* 3C-SiC (F-43m) with In on 6.25% of the Si sites (3.0×10²¹ cm⁻³), periodic array of neutral dopants, at the undoped r2SCAN lattice, site symmetry -43m: r2SCAN meta-GGA (remark: not checked against measurements) mean nearest-neighbor distance of In 2.119 Å, displacement of In from the lattice site 0.00 Å, mean nearest-neighbor distance of the replaced atom in the undoped host 1.887 Å